HSE06 hybrid DFT run on PbZn3SSe3 (space group Pmm2), +0.5% uniaxial strain along [010] finished: lattice parameter a = 4.056 Å, cell length b = 8.898 Å, c-axis lattice parameter = 5.677 Å, volumetric mass density = 5.449 g cm⁻³, mean distance to the closest neighbouring atom = 2.504 Å, minimum first-shell distance around Zn = 2.402 Å
HSE06 hybrid DFT run on Mg2AuInS4 (space group Pmm2) finished: calculated E_gap = 1.1 eV